Simulation summary

1. non-crystalline HfO₂ with 6.7 surface OH groups per square nanometer, reaction O-H* + Y(MeCp)3 → O-Y(MeCp)2* + MeCpH (Y(MeCp)3 = tris(methylcyclopentadienyl)yttrium) at a full inhibitor layer of (dimethylamino)trimethylsilane (bound by SiMe3(NMe2) + H* → SiC3H9* + C2H7N; 2.5 per nm²), 1.19 nm² cell, gas at 10 Pa: transition-state theory on optB88-vdW//r²SCAN+rVV10 (remark: not checked against measurements; a surface atom is drawn up, over an unknown barrier; one patch of a glass that a learned potential made; with estimated vibrations) Arrhenius activation energy of desorption of the gaseous product (250 °C) 0.72 eV, log10 of the rate constant of desorption of the gaseous product in s⁻¹ (250 °C) 10.2
2. amorphous WO3 with 4.1 OH per nm² (a model of tungsten's native oxide), carrying the product of O-H* + MoCp2H2 → O-MoH2(C5H5)* + CpH, reaction MoH2(C5H5)* + H2 → MoH3* + CpH, 1.46 nm² cell: optB88-vdW//r²SCAN+rVV10 (remark: not checked against measurements; one patch of a glass that a learned potential made) reaction energy (from the separated reactants to the separated products) 1.67 eV
3. clean (110) facet of W, HfCl4 adsorbed on a full inhibitor layer of phenylphosphonic acid (bound by PhPO3H2 → PC6H6O3* + ½ H2; 2.0 per nm²), less one molecule per cell,, 1.48 nm² cell: transition-state theory on r²SCAN+rVV10 (remark: not checked against measurements; with estimated vibrations) Arrhenius activation energy of molecular desorption (250 °C) 3.12 eV, log10 of the prefactor of molecular desorption in s⁻¹ (250 °C) 18.3, log10 of the rate constant of molecular desorption in s⁻¹ (150 °C) -18.8, log10 of the rate constant of molecular desorption in s⁻¹ (250 °C) -11.7, log10 of the rate constant of molecular desorption in s⁻¹ (350 °C) -6.9
4. clean (0001) facet of Ru, reaction C5H9O2* + H2 → tBuCOOH + H* at a full inhibitor layer of pivalic acid (bound by tBuCOOH → C5H9O2* + ½ H2; 3.8 per nm²), 1.57 nm² cell, gas at 10 Pa: transition-state theory on rev-vdW-DF2//r²SCAN+rVV10 (remark: r2SCAN+rVV10 missed its lab check on layers' densities and losses) log10 of the reverse rate constant in s⁻¹ (250 °C) 9.8, Arrhenius activation energy of desorption of the gaseous product (250 °C) 0.78 eV, log10 of the rate constant of desorption of the gaseous product in s⁻¹ (250 °C) 11.4, log10 of the reaction probability per collision (250 °C) -4.0
5. (101) surface of α-cristobalite SiO₂ at a coverage of 4.9 OCH₃ nm⁻², reaction OMe* + MoOCl4 → MoOCl4(OMe)* (bound by one of its O in the place of that OMe), 1.63 nm² cell, gas at 10 Pa: transition-state theory on r²SCAN+rVV10 (remark: this method missed its lab check on sticking probabilities; an unconfirmed saddle; the product can fall back, so it assumes a further step that takes 1 s; with estimated vibrations) log10 of the net rate per site in s⁻¹, ignoring competing reactions (150 °C) -9.0, log10 of the net rate per site in s⁻¹, ignoring competing reactions (250 °C) -9.9, log10 of the net rate per site in s⁻¹, ignoring competing reactions (350 °C) -10.7, log10 of the net rate per site in s⁻¹, ignoring competing reactions (450 °C) -11.2
6. a-Si₃N₄ slab terminated by NH₂ (4.3 nm⁻²) and NH (4.3 nm⁻²), reaction N-H* + CCTBA → N-Co2(CO)6(C6H10·H)* (with further changes of bonds; CCTBA = dicobalt hexacarbonyl tert-butylacetylene), 1.16 nm² cell: optB88-vdW//r²SCAN+rVV10 (remark: r2SCAN+rVV10 missed its lab check on barriers; a higher saddle may lie on the way; a lower path may exist; its edge-sharing tetrahedra may be unusually reactive; one patch of a glass that a learned potential made; the slab has a lower form) transition-state energy (relative to the separated reactants) 1.11 eV
7. bare TiN(100), reaction [C6H6N]* + Mo(PhEt)2 → [C6H6N]Mo(PhEt)* + PhEt (Mo(PhEt)2 = bis(ethylbenzene)molybdenum) at a full inhibitor layer of aniline (bound by aniline → C6H6N* + ½ H2; 4.5 per nm²), less one molecule per cell,, 1.78 nm² cell, gas at 10 Pa: transition-state theory on r²SCAN+rVV10 (remark: not checked against measurements; a higher saddle may lie on the way; a structure isn't fully relaxed; no saddle was found; the products lie above the transition state; with estimated vibrations) log10 of the net rate per site in s⁻¹, ignoring competing reactions (150 °C) -10.4, log10 of the net rate per site in s⁻¹, ignoring competing reactions (350 °C) -6.1
8. Si(100)-(2×1), with one OH and one H on each dimer, and every OH on the same side of the row, reaction O-H* + MoCl5 → O-MoCl4* + HCl, 1.18 nm² cell: r²SCAN+rVV10 (remark: this method missed its lab check on barriers; a lower, reacted state exists; includes a surface proton's move; other bonds change too) activation barrier (from the adsorbed state) 0.78 eV
9. bare Cu(111), (cyclopentadienyl)tris(dimethylamido)hafnium adsorbed on a full inhibitor layer of thiophene (bound by thiophene → C4H3S* + ½ H2; 4.7 per nm²), less one molecule per cell,, 1.48 nm² cell: r²SCAN+rVV10 (remark: the inhibitors move aside, over an unknown barrier) shortest distance from the molecule's N to an inhibitor's H 2.47 Å, height of the precursor's Hf above the undisturbed layer's top heavy atom 2.2 Å, net Bader charge of the adsorbed molecule -0.02 e
10. non-crystalline Al₂O₃ with 7.2 surface OH groups per square nanometer, reaction O-H* + MoO2(acac)2 → O-MoO2(acac)* + Hacac (MoO2(acac)2 = bis(acetylacetonato)dioxomolybdenum) at a full inhibitor layer of acetylacetone (enol) (bound by Hacac + OH* → C5H7O2* + H2O; 3.6 per nm²), less one molecule per cell,, 1.11 nm² cell, gas at 10 Pa: transition-state theory on optB88-vdW//r²SCAN+rVV10 (remark: not checked against measurements; crowded by its periodic images; from a constrained structure, not a true saddle; one patch of a glass that a learned potential made; the inhibitors move aside, over an unknown barrier; the slab has a lower form; the top may be a constrained point on the way into the layer; with estimated vibrations) log10 of the net rate per site in s⁻¹, ignoring competing reactions (150 °C) -3.9, log10 of the net rate per site in s⁻¹, ignoring competing reactions (250 °C) -3.3, log10 of the net rate per site in s⁻¹, ignoring competing reactions (350 °C) -3.5